Calculated properties

PET-MAD-S 1.6 (machine-learned potential) predicts that marcasite-type RuSb2(010) (Pnnm) (d_slab = 10.0 Å) has a surface energy per unit area of 1.25 J/m².
PBEsol predicts that Mg2CrMoO8 (Amm2) has a theoretical density of 3.570 g/cm^3, a nearest-neighbor distance averaged over all atoms of 1.757 Å, a cell parameter a of 6.349 Å, a lattice constant b of 5.623 Å, a lattice parameter c of 8.457 Å and a mean Cr–neighbor distance (4 nearest neighbors) of 1.653 Å.
HSE03 gives H_i^× in Al2PAs (Pmn2_1) (32 atoms/cell) a calculated largest eigenvalue gap in the neighborhood of the Fermi level of 1.292 eV and a calculated energy gap between occupied and unoccupied states of 0.000 eV.
r2SCAN predicts that Ti2RuCu(110) (P4/mmm) (d_slab = 6.5 Å) has a surface energy per unit area of 2.10 J/m².